{"formula": "orthorhombic Ti2NbFe", "sg": "Cmmm", "xc": "PET-OMat-S (machine-learned potential)", "shear modulus (Hill average) [GPa]": 56.24, "Young's modulus (Hill average) [GPa]": 150.1, "Poisson's ratio (Hill average)": 0.335, "longitudinal speed of sound in a polycrystal [km/s]": 5.847, "transverse speed of sound in a polycrystal [km/s]": 2.914, "elastic Debye temperature [K]": 391.9}
{"formula": "monoclinic NaAgF2", "sg": "C2/m", "xc": "PBEsol", "calculated band gap [eV]": 2.05}
{"formula": "monoclinic PtAg2(100)", "sg": "P2/m", "case": "13.9 Å film", "xc": "r2SCAN", "work function [eV]": 4.76}
{"formula": "SrMgAlSn2", "sg": "I-4m2", "case": "Ga substituting for Sn, 1 in 10", "xc": "r2SCAN", "substitution energy [eV]": -0.02}
{"formula": "tetragonal LiUN2(001)", "sg": "I4_1/amd", "case": "5.5 Å film", "xc": "LDA", "net moment [μB/atom]": 0.25}
{"formula": "rhombohedral TaSe2H", "sg": "R3m", "xc": "HSE12s", "calculated smallest direct gap [eV]": 2.772, "hole mass (harmonic mean over directions) [m_e]": 0.755}
{"formula": "trigonal NiAgCu4", "sg": "P-3m1", "xc": "vdW-DF-C09", "calculated band gap [eV]": 0.00}
{"formula": "orthorhombic LiH2OCl", "sg": "Pmma", "xc": "HSE06", "calculated widest gap near the Fermi level [eV]": 6.861, "calculated gap between filled and empty levels [eV]": 6.861}
{"formula": "Sn2Se3Te", "sg": "Pmn21", "case": "sheet, 2 layers", "xc": "BEEF-vdW", "remark": "doubtful", "ionization energy [eV]": 5.52}
{"formula": "LaSc2Zn", "sg": "P4/mmm", "case": "Zr substituting for Sc, 1 in 16", "xc": "PBEsol", "substitution energy [eV]": 0.21}
{"formula": "Fr2NbBr6", "sg": "Fm-3m", "case": "(110) surface, 3.8 Å film", "xc": "HSE06", "density of states within about 0.2 eV of the Fermi level [states/eV per atom]": 0.603}
{"formula": "W3Si5C8", "sg": "Pm", "case": "B substituting for C (site 7 of 8), 1 in 16", "xc": "PBEsol", "density of states within about 0.4 eV of the Fermi level [states/eV per atom]": 0.383}
{"formula": "Mo2C", "sg": "P-31m", "case": "Hf substituting for Mo, 1 in 18", "xc": "PBEsol+DMFT", "largest lasting moment of a d shell in the paramagnet [μB]": 0.120, "largest instantaneous moment of a d shell [μB]": 1.750}
{"formula": "V3Cr", "sg": "P4/mmm", "case": "Ti substituting for V (14-fold site), 1 in 24", "xc": "r²SCAN+SOC", "density of states within about 0.4 eV of the Fermi level [states/eV per atom]": 1.369}
{"formula": "monoclinic Fe2Co3Ni4(100)", "sg": "C2/m", "case": "10.0 Å film", "xc": "HISS", "remark": "doubtful: it includes the strain energy of another functional's geometry", "surface energy [J/m2]": 1.40}
{"formula": "tetragonal Ca2AgAl7", "sg": "P4mm", "case": "neutral Al vacancy defect (site 3 of 5), 40-atom cell, from the pure elements", "xc": "r²SCAN+SOC", "remark": "doubtful: it includes the strain energy of another functional's geometry", "defect formation energy [eV]": 1.09}
{"formula": "IrZnGa", "sg": "P-62m", "case": "neutral Ga vacancy, 27-atom cell", "xc": "r2SCAN", "density of states within about 0.4 eV of the Fermi level [states/eV per atom]": 0.349}
{"formula": "monoclinic In3P2As", "sg": "C2", "xc": "r²SCAN+D3(BJ)", "volume [Å³/atom]": 26.3}
{"formula": "VPt3S2Se6", "case": "atomically thin sheet", "xc": "PBEsol", "remark": "doubtful: the moment doesn't fit the electron count, so bands are partly filled on this k-mesh", "calculated gap between filled and empty levels [eV]": 0.023}
{"formula": "orthorhombic Sr2CuS3", "sg": "Immm", "xc": "r2SCAN", "energy of formation [eV/atom]": -1.66}
{"formula": "trigonal Li2RuBr6", "sg": "P-31m", "case": "atomically thin sheet, 1 layer", "xc": "HSE06+D3(BJ)", "remark": "doubtful: it includes the strain energy of another functional's geometry", "energy of formation [eV/atom]": -1.08}
{"formula": "tetragonal La2BiO2", "sg": "I4/mmm", "case": "Ta incorporated on the Bi sublattice, 1 in 5", "xc": "LDA", "density of states within about 0.4 eV of the Fermi level [states/eV per atom]": 0.384}
{"formula": "tetragonal Ti4AgIn3", "sg": "I4/mmm", "xc": "r2SCAN", "lattice constant a [Å]": 4.161, "lattice constant c [Å]": 17.00}
{"formula": "monoclinic CuNiO2(100)", "sg": "C2/m", "case": "12.1 Å film", "xc": "r2SCAN", "remark": "doubtful", "work function [eV]": 4.57}
{"formula": "tetragonal Ti4RuFe3(110)", "sg": "P4/mmm", "case": "4.2 Å film", "xc": "r2SCAN", "work function [eV]": 4.34}
{"formula": "RuRh8", "case": "(100) surface slab, about 8 Å thick ({110} on the underlying cubic axes), with Co for the outermost Rh", "xc": "HSEsol", "net moment [μB/atom]": 1.08}
{"formula": "cubic Ba3Ta4O12", "sg": "Im-3m", "xc": "OFR2", "density of states within about 0.4 eV of the Fermi level [states/eV per atom]": 0.165}
{"formula": "triclinic PtCu6", "sg": "P-1", "xc": "r²SCAN+rVV10", "calculated band gap [eV]": 0.00}
{"formula": "tetragonal BaTa4O6", "sg": "P4/mmm", "xc": "r2SCAN", "density of states within about 0.4 eV of the Fermi level [states/eV per atom]": 0.183}
{"formula": "monoclinic Ti3Ni3PtBi4", "sg": "Cm", "xc": "SevenNet-0+D3(BJ) (machine-learned potential)", "shear modulus (Hill average) [GPa]": 26.51, "Young's modulus (Hill average) [GPa]": 73.65, "highest zone-centre vibration of the computed cell [cm⁻¹]": 252.5, "energy of mixing from Ti3Pt4Bi4 and Ti3Ni4Bi4 in the I-42m structure [meV/atom]": 0.161, "Poisson's ratio (Hill average)": 0.389, "longitudinal speed of sound in a polycrystal [km/s]": 3.782}
{"formula": "orthorhombic TaWMo2(010)", "sg": "Imm2", "case": "6.7 Å film", "xc": "SevenNet-l3i5 (machine-learned potential)", "surface energy [J/m2]": 2.66}
{"formula": "orthorhombic CdSnHg2Se4(110)", "sg": "Pmn2_1", "case": "11.4 Å film", "xc": "PBEsol", "calculated smallest direct gap [eV]": 1.068}